r²SCAN predicts that amorphous Si87Li13 oxide (remark: a learned potential made the glass) has an ε(0) of 4.432.

r2SCAN+rVV10 gives Hf0.75Sr0.25Ox glass (remark: a learned potential made the glass) a harmonic heat capacity at 100 K of 0.133 J/(g K), a harmonic heat capacity at 150 K of 0.191 J/(g K), a harmonic heat capacity at 200 K of 0.235 J/(g K), a harmonic heat capacity at 250 K of 0.267 J/(g K), a harmonic heat capacity at 300 K of 0.291 J/(g K) and a harmonic heat capacity at 400 K of 0.321 J/(g K).